Calculated properties

Crystal & Space group & System & Method & Remark & Result \\
\hline
H-occupied O vacancy in amorphous In-Y oxide with In:Y = 5:1 & - & averaged across sites & DD-PBE0 & a learned potential made the glass; not checked against measurements; some of its traps are shallow in r2SCAN, and may ionise in a larger cell & (-1/+1) transition level below the conduction band -0.40 eV; depth of the ε(+1/-1) transition level below the CBM, after any downhill hop at each charge -0.47 eV \\
amorphous form of In$_2$O$_3$ & - & O atom (bonded to 3 In; 3.56 Å from the defect) at an O vacancy with one H 2.5 Å away (charge -1; as H on metal; the missing O was bonded to 3 In; the metals nearest to the vacant site are In at 1.7 Å, In at 2.0 Å, In at 2.5 Å, In at 3.3 Å and In at 4.0 Å) & HSE06 on r²SCAN geometries & such values missed their lab check; a learned potential made the glass; it may ionize in a larger cell; metals trap two of the electrons, and in HSE06 such forms are almost never as stable as charge +1 & C_Q(¹⁷O) 5.50 MHz \\
wurtzite gallium nitride & P6$_3$mc & cadmium-silicon pair (CdGa–SiGa), charge 0, atom: Cd with 4 N at 2.17 to 2.23 Å, part of the defect & r2SCAN & - & ground-state Bader charge of Cd 0.99 e \\
reaction ZrCpCl3* + SiCl3* → ZrCpCl2* + SiCl4* on Si-terminated ZrSi2(021) (axes c < a < b) & - & - & optB88-vdW//rev-vdW-DF2 & the same calculation in rev-vdW-DF2 missed its lab check; only an estimate, as no saddle converged; further bonds break past the saddle & activation energy E$_a$ (reference: reactants adsorbed separately) 0.73 eV \\
wurtzite zinc oxide & P6$_3$mc & zinc-site ruthenium (RuZn), N↑ − N↓ equivalent to 5 μB at q = +1 and 4 μB at q = 0 & HISS & such values missed their lab check & vertical photoionisation energy for electron release from charge state 0 1.82 eV; E$_{em}$ for hole capture at q = 0 (vertical, if radiative) 1.64 eV; vertical photoionisation energy for hole release from charge state +1 3.44 eV \\
amorphous GaZnO_x (Ga/Zn = 2/1) & - & O atom (neighbours Ga at 1.86 Å (which has 4 O), Zn at 2.00 Å (4 O), Zn at 2.01 Å (4 O), Zn at 2.15 Å (4 O)), sample from quench run 8, no defects, structurally rearranged to lower energy, line broadening of 1 eV, absolute energy scale set by the measured peak of ZnO & LAK with a full core hole on r²SCAN geometries & not checked against measurements; a learned potential made the glass & O K-edge peak absorption cross section (single peak) 1.32 Mb \\
SiH2I2 adsorbed on Si-terminated tetragonal WSi2(112) precovered with 5.6 I per nm² & - & 1.24 nm² cell & rev-vdW-DF2 & this method missed its lab check on clean surfaces; the surface itself rearranges; the layer has a lower arrangement that the search missed; may include a further rebuilding of the surface & adsorption energy, with more negative values meaning stronger binding -0.50 eV; ΔE$_{ads}$ relative to the clean surface (positive = weaker adsorption) 0.13 eV \\
In:CdS in the wurtzite (P6₃mc) phase at [In] = 1.2×10²¹ cm⁻³ (6.25% of the Cd sites) & - & periodically arranged neutral impurities, cell dimensions from r2SCAN+rVV10 for the undoped crystal, no spin-orbit interaction & LAK on r²SCAN geometries & not checked against measurements; one dopant per cell can't show mixed charge states & number of delocalised electrons contributed per dopant 1 \\
wurtzite AlN & P63mc & Ir on Al's site, net spin 2 μB at charge -2 and 1 μB at charge -3, in a metastable form at charge -3 & HSE06 & such values missed their lab check & Franck–Condon energy E$_{FC}$ in final charge state -2, from the ground-state geometry of initial charge state -3 0.84 eV; Huang–Rhys factor in charge state -2, starting from the geometry of charge state -3 32; effective phonon energy ħΩ in charge state -2, along the -2/-3 configuration coordinate 22 meV; Franck–Condon energy E$_{FC}$ in final charge state -3, from the ground-state geometry of initial charge state -2 0.74 eV; Huang–Rhys factor in charge state -3, starting from the geometry of charge state -2 26; effective phonon energy ħΩ in charge state -3, along the -2/-3 configuration coordinate 22 meV \\
amorphous HfSiO$_4$ network & - & reaction Si-O + NH3 → Si-NH2 + H-O of one molecule with one Si-O bond, at the saddle point for breaking one 1.6 Å bond between the attacked Si (bonded to 4 O) and the leaving O (bonded to 2 Si, bond angle 130°), selected for its low transition state & r²SCAN+rVV10 & a learned potential made the glass; the attacked bond doesn't fully break & imag. freq. (rest of host fixed) 624 cm^-1; interatomic distance from the attacked Si center to the leaving-group O 1.85 Å; distance of the molecule's nitrogen atom from the attacked silicon atom 1.80 Å; distance between the N of the molecule and the transferred H 1.42 Å; leaving O–transferred H separation 1.12 Å \\
Mg$_3$CdTe$_4$ & P$\bar{4}$3m & magnesium-site rhodium (RhMg), atomically ordered alloy & r²SCAN+rVV10 with HSE06 band edges & spin-orbit coupling matters here, and is left out; less sure for a partly filled d or f shell; a charge may not be stable; the host's gap may be too narrow & (+1/+2) double donor level above the valence band 0.18 eV; (+1/+2) double donor level below the conduction band 2.57 eV \\
tungsten & Im$\bar{3}$m & vacancy-assisted diffusion of substitutional gallium on tungsten sites, path: the lowest for long-range travel & RPBE & the same calculation in PBEsol missed its lab check & activation volume for migration (positive when the barrier increases with pressure) 0.3 Å3; lowest slope of migration energy vs. tensile biaxial strain in the (110) plane among hop orientations -68 meV/%; biaxial strain sensitivity of the activation energy for migration, (110) plane, tension positive, signed maximum over orientations 40 meV/%; (∂E$_m$/∂ε)_min over orientations, uniaxial stress along [100], tension positive -15 meV/%; upper limit over orientations of the slope of hopping barrier versus tensile strain, uniaxial loading along [100] 3 meV/% \\
F on O's site in amorphous InGaZnO4 & - & mean over sites & HSE06 (relaxed in HSE06) & a learned potential made the glass; not checked against measurements; a lower hop is often missed; one hop doesn't show how mobile it is; the sites that gave a value needn't be typical & minimum F jump barrier, charge state +1 1.81 eV \\
bare Al(111) & - & ordered monolayer of the alcohol C8H18O (R-OH → RO* + ½ H2, R = octyl), 4.84 molecules per nm², 1 per cell & optB88-vdW on rev-vdW-DF2 geometries & not checked against measurements; a thicker slab binds a little more weakly & per-molecule reaction energy ΔE$_r$ (from the uncoated surface and gaseous reactant, ΔE$_r$ < 0 favorable) -1.96 eV \\
fluorinated anatase TiO2(101), with 5.2 terminal F and 5.2 bridging F per nm², after adsorbing 6.9 HF per nm² & - & 1.16 nm² slab cell & r²SCAN+rVV10 & a rebuilt layer, which a real surface needn't reach & mean net atomic charge (Bader) before modification, surface Ti that gains 1 added F neighbours 2.38 e; mean net atomic charge (Bader) after modification, surface Ti with 1 added F neighbors 2.40 e; average length of intact back bonds to F and O before modification, for surface Ti that bonds to 1 added F 1.944 Å; average intact back-bond distance to F and O on the modified surface, for surface Ti coordinated by 1 added F 1.921 Å \\
the reaction Hf(MeCp)(NH3)* → Hf(NH3)* + (MeCp)* on Hf/N-terminated HfN(100) & - & - & rev-vdW-DF2 & this method missed its lab check; the saddle has no imaginary mode on a rigid slab; DFT didn't follow the whole path & E$_{TS}$ − E$_{IS}$, with the adsorbed reactant as initial state 1.30 eV \\
beta-Si3N4 & P63/m & C on Si's site next to Mg on Si's site, charge -1, spin 1/2, about C1 symmetry, nucleus: N with 2 Si at 1.68 Å and 1 Mg at 1.97 Å, 2.59 Å from the atom with the most spin & r²SCAN on HSE06 geometries & - & quadrupolar coupling constant C$_Q$ for nitrogen-14 -1.97 MHz; N↑ − N↓ in the atom's Voronoi cell 0.256 electrons \\
sapphire (alumina) & - & magnesium-copper pair (Mg$_{\mathrm{Al}}$–Cu$_{\mathrm{i}}$), charge +1, spin 1/2, about C1 symmetry, nucleus: O with 3 Al at 1.86 to 2.04 Å, 1 Cu at 1.95 Å and 1 Mg at 2.08 Å, 1.95 Å from the atom with the most spin & HSE06 & - & integrated p spin density inside the atomic PAW sphere 0.062 electrons \\
reaction Si$_2$H$_6$(a) → SiH$_3$SiH$_2$(a) + H(a) on RhSi(011) in the MnP structure with Si termination (axes b < a < c) & - & - & harmonic transition-state theory on r²SCAN+rVV10//rev-vdW-DF2 & the same calculation in rev-vdW-DF2 missed its lab check on barriers; further bonds break past the saddle & log10 k$_f$(200 °C) in s⁻¹ 13.0; log10 k$_f$(300 °C) in s⁻¹ 13.1; log10 k$_f$(400 °C) in s⁻¹ 13.1 \\
diffusion of the Si self-interstitial along the coincidence interface of B20 CoSi(001) with TiN(001) & - & matched at 4:9 surface cells, rotated by 0°, TiN strained by -2.4% and -2.4% & RPBE & the same calculation in r2SCAN missed its lab check; an idealized interface; not relaxed in its magnetic state; the defect's lowest form includes an antisite, and might come apart; the interface was relaxed in a higher electronic state & defect segregation energy, E$_{seg}$, from the CoSi bulk to the boundary (negative for attraction) -4.23 eV \\
Ca-doped Σ9 (114)[1$\bar{1}$0] symmetric tilt grain boundary in bcc Mo & - & solute swapped for a Mo atom 1.4 Å from the plane of the boundary, one per 0.84 nm² of boundary area & r2SCAN & this method missed its lab check & solute segregation energy, referenced to a substitutional site in bulk Mo (negative values favour segregation) -1.24 eV \\
SiCl$_4$ on the Si-terminated IrSi(011) surface (axes b < a < c) with a precoverage of 7.6 Cl per nm² & - & slab cell with a surface area of 1.57 nm² & rev-vdW-DF2 & this method missed its lab check on clean surfaces & adsorption energy, with more negative values meaning stronger binding -0.34 eV; ΔE$_{ads}$ relative to the clean surface (positive = weaker adsorption) 0.10 eV \\
HZO & Pc & aluminum-tungsten pair (AlZr–WHf), polar orthorhombic phase, Hf and Zr in alternate (001) planes, charge +2, spin 1/2, about C1 symmetry, nucleus: O with 1 Al at 1.99 Å, 1 Zr at 2.06 Å and 1 Hf at 2.16 Å, 2.35 Å from the atom with the most spin & HSE06 & - & isotropic part of the ¹⁷O hyperfine tensor -38.2 MHz; uniaxial hyperfine constant b of the oxygen-17 nucleus (A∥ = a + 2b) -30.8 MHz; ¹⁷O quadrupole coupling constant -2.20 MHz; quadrupole asymmetry parameter 0.56; N↑ − N↓ in the atom's Voronoi cell 0.184 electrons; l = 0 projected spin population in the atom's PAW sphere 0.006 electrons \\
interstitial Cu in amorphous Ti$_{37}$Al$_{27}$C$_{36}$ & - & relaxed from the largest voids, site-averaged & r2SCAN & not checked against measurements; a learned potential made the glass; an estimate, as the glass settled further at some sites & incorporation energy with respect to bulk Cu -0.05 eV \\
gaseous RhCp(NMe3) & - & name: (cyclopentadienyl)(trimethylamine)rhodium & G0W0@ωB97X-D3(BJ)//ωB97X-D3(BJ) & not checked against measurements & vertical ionization energy from occupied level 19 (counted from the HOMO, degenerate levels as one) 16.6 eV; vertical ionization energy from occupied level 20 (counted from the HOMO, degenerate levels as one) 16.8 eV; vertical ionization energy from occupied level 21 (counted from the HOMO, degenerate levels as one) 17.2 eV; vertical ionization energy from occupied level 22 (counted from the HOMO, degenerate levels as one) 20.5 eV; vertical ionization energy from occupied level 23 (counted from the HOMO, degenerate levels as one) 21.6 eV; vertical ionization energy from occupied level 24 (counted from the HOMO, degenerate levels as one) 23.5 eV \\
the product complex of the gas-phase reaction Mo(N(CH3)2)4 + Si(NH2)4 → Mo(NHSi(NH2)3)(N(CH3)2)3 + HN(CH3)2 & - & singlet; second reactant: a molecular model of an amino group; surface modeled: silicon nitride & r²SCAN-D4//ωB97X-D3(BJ) & not checked against measurements & enthalpy minus the summed enthalpies of the isolated reactants, all at 298 K -18.0 kJ mol⁻¹ \\
reaction Rh(C2H4)2(acac)* → Rh(CH3C(O)CHC(CH2)O)(C2H4)2* + H* on Rh(111) precovered with 15.9 Si per nm² & - & 1.57 nm² cell, acac: acetylacetonate & optB88-vdW//rev-vdW-DF2 & this method puts whole depositions too far uphill & reaction energy with each species adsorbed separately -0.70 eV \\
Si$_{0.5}$Ge$_{0.5}$(100) surface with OH bound to the Si atom and H to the Ge atom of each dimer, on alternating sides of the row & - & C atom (in C2H5; bonded to 3 H and C) of reacted AlEt3 (split into C4H11AlO (with OH from the slab, with no bond to the surface) and C2H5 (on Si)), surface concentration Γ = 0.82 nm⁻² & PBEsol ΔSCF on r²SCAN+rVV10 geometries & its lab check passed, but had no case like this; one random arrangement of the alloy; other products may be lower & C 1s BE (vs. E$_{vac}$ of the adsorbate-free surface, one-point calibration to experiment) 289.09 eV \\
organosilicate glass (SiCOH) with CH2 as a quarter of its bridges (modelled as Si32C16O48H32) & - & reaction Si-C + CH3OH → Si-OCH3 + H-C of one molecule with one Si-C bond, at one 1.85 Å bond picked as typical, with the attacked Si bonded to 2 O and 2 C, and the leaving C to 2 H and 2 Si at angles of 109°, 109° and 110° to the bond & r²SCAN on r²SCAN+rVV10 geometries & the same calculation in r2SCAN+rVV10 missed its lab check on reaction energies; the glass is a bond-switching model & energy change on reaction, starting from the free gas and the gas-free glass (negative when favoured) 0.45 eV \\
bare Ir(111) surface & - & F atom (bonded to S; F-S 1.57 Å; one of 2 alike) of intact adsorbed SF4, surface concentration Γ = 0.98 nm⁻² & PBEsol ΔSCF on r²SCAN+rVV10 geometries & not checked against measurements; at best metastable, as a reacted form is lower & E$_B$(F 1s) plus adsorbate-free surface work function, minus E$_B$ of F bonded to S in gaseous SF$_4$ (F–S 1.56 Å) -3.03 eV \\
α-quartz SiO2 & P3221 & Os on Si's site, charge -1, spin 3/2, about C2 symmetry, nucleus: Os with 4 O at 1.93 to 1.94 Å, part of the defect and with the most spin & r²SCAN on HSE06 geometries & - & N↑ − N↓ in the atom's Voronoi cell 2.202 electrons \\
Re-doped 2H-MoS$_2$ (P63/mmc) with 4.17% of Mo sites substituted (7.7×10²⁰ cm⁻³) & - & layered crystal in bulk form, neutral dopant superlattice, r2SCAN+rVV10 cell parameters of the undoped host, SOC excluded & HSE06 on r²SCAN+rVV10 geometries & this method missed its lab check; the sampled k-points may miss some valleys & electron optical mass 0.667 mₑ; ħω_p 1.26 eV \\